First-principles data

formula	symmetry	case	functional	remark	result	measured
Ca11Al14O32	C2	-	r2SCAN	signs depend on the cell's orientation	NLO coefficient d22 0.38 pm/V; NLO coefficient d16 -0.22 pm/V; NLO coefficient d23 -0.14 pm/V; NLO coefficient d14 -0.12 pm/V	-
tetragonal Sr2IrAuC	P4/mmm	193Ir Mössbauer spectrum	r2SCAN	-	iridium quadrupole splitting Δ -14.34 mm/s; principal EFG component Vzz at the Ir site -93.0 ×10²¹ V/m²; Ir quadrupolar asymmetry parameter ηQ 0.00	-
orthorhombic Nb5Ga13	Cmmm	-	r2SCAN + SOC	The undoped crystal's own electrons and holes change the coefficient by 10 μV/K or more up to 10²¹ per cm³ at 300 K, up to 10²¹ at 600 K and up to 10²¹ at 900 K, and the second set's often at heavier doping and lower temperature too. Those values hang on the overlap, and on giving electrons and holes the same relaxation time. HSE06 gives these bands no gap	undoped a-axis Seebeck coefficient at 300 K 19 uV/K; undoped a-axis Seebeck coefficient at 600 K 37 uV/K; undoped a-axis Seebeck coefficient at 900 K 54 uV/K; thermopower S (undoped, b direction, 300 K) 13 uV/K; thermopower S (undoped, b direction, 600 K) 18 uV/K; thermopower S (undoped, b direction, 900 K) 24 uV/K	-
Pb(OH)I	Pnma	C on O's site	r2SCAN with HSE06 band edges	-	(1+/0) thermodynamic transition level above the valence band edge 1.81 eV; (1+/0) thermodynamic transition level below the conduction band edge 1.87 eV; (1-/2-) thermodynamic transition level above the valence band edge 2.11 eV; (1-/2-) thermodynamic transition level below the conduction band edge 1.57 eV	-
orthorhombic BaLaAuTeSe2	Cmcm	-	r2SCAN + SOC	-	undoped Seebeck coefficient α at 600 K (scattering rate ∝ DOS) 275 uV/K	-
tetragonal TiFeCo2Ir2Ga2	P-4m2	193Ir Mössbauer spectrum	r2SCAN	-	iridium quadrupole splitting Δ -0.72 mm/s; principal EFG component Vzz at the Ir site -4.15 ×10²¹ V/m²; Ir quadrupolar asymmetry parameter ηQ 0.90	-
ceria (CeO2)	Fm-3m	r2SCAN-optimized structure	r2SCAN with independent particles and G0W0's gap, at 589 nm	-	index of refraction 2.61; optical anisotropy Δn 0.000	refractive index = 2.2 (fluorite, infrared)
Sb4SiTe7	P-3m1	holes	HSE06 + SOC	-	absolute Seebeck coefficient S(T = 600 K) at doping level N = 1e+21 cm⁻³ 33 uV/K	-
ZrCuSiAs-type LaZnAsO	-	F_O, under the most favorable growth conditions for the defect	r2SCAN with HSE06 band edges	further charges may be stable	formation energy at the VBM for charge state 0 0.46 eV	-
VMnRu2	P4/mmm	-	r2SCAN + SOC	-	manganese orbital moment m_orb for S ∥ c 0.025 Bohr magnetons; Mn orbital moment for magnetization along the a axis 0.028 Bohr magnetons	-
In3GaO6	R-3	interstitial In, in the growth that favours it most	r2SCAN with HSE06 band edges	further charges may be stable	formation energy at the VBM for charge state +3 -5.00 eV; formation energy at the VBM for charge state +2 -2.22 eV; formation energy at the VBM for charge state +1 0.69 eV; formation energy at the VBM for charge state 0 3.66 eV	-
orthorhombic BaSn2S5	Pccn	-	r2SCAN + SOC	-	900 K thermoelectric power (TEP) without doping -508 uV/K	-
rhombohedral La6Ru2IrAu	R3	-	r2SCAN	-	size of the Au NMR quadrupolar coupling CQ 163 MHz; highest Au NQR frequency 81.7 MHz	-
rhombohedral SrIr2Zn	R-3m	193Ir Mössbauer spectrum	r2SCAN	-	iridium quadrupole splitting Δ 1.93 mm/s; principal EFG component Vzz at the Ir site 12.5 ×10²¹ V/m²; Ir quadrupolar asymmetry parameter ηQ 0.00	-
tetragonal CaBiSe2F	P4/nmm	-	r2SCAN shifted to the HSE06 gap + SOC	-	n at 589 nm 2.66	-
Ta2Pt3Se8	Pbam	interstitial Pt	HSE06	further charges may be stable	(1+/0) thermodynamic transition level above the valence band edge 0.54 eV; (1+/0) thermodynamic transition level below the conduction band edge 0.62 eV	-
tetragonal Sr5InGa2	I4/mcm	-	r2SCAN	-	principal EFG component Vzz at the In site -1.10 ×10²¹ V/m²; In quadrupolar asymmetry parameter ηQ 0.00; size of the In NMR quadrupolar coupling CQ 20.6 MHz; highest In NQR frequency 3.43 MHz	-
rhombohedral Rb2Na2HgAs2	R-3m	-	r2SCAN+rVV10 shifted to the HSE06 gap	-	direct absorption coefficient at 589 nm 4.6 per μm	-
amorphous O-Ti (33.3 at.% Ti, balance O)	-	Pd_Ti, mean across sites	HSE06	this method missed its lab check; a learned potential made the glass	vertical charge transition level above the VBM, charge -4 to -3 2.78 eV; vertical trap depth below the conduction band edge for q = -4 → -3 1.46 eV	-
Ta3N5(001) covered by PbSe(110)	-	-	r2SCAN+rVV10 with HSE06 band edges	this method missed its lab check	conduction-band edge of PbSe above that of Ta3N5 -1.22 eV	-
monoclinic MoS2Cl3	P21/c	-	r2SCAN+U+rVV10 shifted to the HSE06 gap	-	calculated absorption onset relative to the band gap 0.14 eV; direct-transition absorption onset at α = 10 × 10⁴ cm⁻¹ 2.62 eV; direct absorption coefficient at 589 nm 0.00 per μm; ideal solar cell efficiency for a 0.5 μm thick absorber with direct absorption only 15.0 %	-
monoclinic Sr2BiIrO6	P21/c	193Ir Mössbauer spectrum	r2SCAN	-	iridium quadrupole splitting Δ 3.09 mm/s; principal EFG component Vzz at the Ir site 19.4 ×10²¹ V/m²; Ir quadrupolar asymmetry parameter ηQ 0.46	-
ZnIn14Sn	P4/mmm	-	r2SCAN	-	energy above the convex hull 61 meV/atom	-
Ni14CuIn	Amm2	-	r2SCAN + SOC	-	magnetic anisotropy constant K 0.32 MJ/m³; magnetocrystalline anisotropy energy 0.025 meV per magnetic atom; anisotropy field Ba 1.4 T; magnetic hardness parameter 1.08; theoretical maximum energy product 68 kJ/m³	-